Simulation summary

## orthorhombic B3Ba5CNO9 in C2221
Boltzmann equation in r²SCAN results
average phonon broadening relative to mode frequency at 300 K from the BTE with the r2SCAN functional: 53.73 %

## rhombohedral GaLaTe2 in R-3m, temperature: 300
Boltzmann equation in r²SCAN results
average phonon broadening relative to mode frequency at 300 K from the BTE with the r2SCAN functional: 12.64 %